DFT results

At the r²SCAN level, BaLaP2O8 (P-3m1, No. 164) shows an atomic volume of 17 A^3/atom.